Computed values

We ran r²SCAN on the V_Hf⁰ defect in tetragonal hafnium oxide HfO₂ (P4₂/nmc) (24-atom cell) and found that its cell spin magnetic moment is 4 μ_B and its maximum spin magnetic moment on a single atom is 0.673 μ_B.
We ran GGA-PBEsol on the (100) surface of TiGeSi (Fdd2) (7.3 Å film) and found that its average DOS within approximately ±0.2 eV of the Fermi level is 0.791 states/eV per atom.
We ran GGA-PBE on Y2TaNbO8 (P-1) (remark: doubtful) and found that its electron effective mass is 0.70 m_0.
We ran WC on trigonal Hf₂P₂S (101̄1) (P3̄m1) (12.4 Å film) and found that its work function Φ is 4.90 eV.
When C substituting for N (site 1 of 3) in Ta2Nb3N5 (Amm2) (20% C) is calculated with r²SCAN (remark: doubtful), the average DOS within approximately ±0.4 eV of the Fermi level is 0.312 states/eV per atom.
When cubic CoSbS (001) (P2₁3) (8.8 Å film) is calculated with HSE (remark: doubtful: the step to a band edge, which was taken from another method's bands, may not hold here), the CBM depth below vacuum is 4.30 eV.
We ran GGA-PBE on cubic CdTe (110) (F4̄3m) (18.4 Å film) (remark: doubtful: it includes the strain energy of another functional's geometry) and found that its surface formation energy is 0.19 J m-2.
We ran LDA on a sheet of HfSSe (C2/m) (5 layers) and found that its E_vac − E_VBM is 5.92 eV.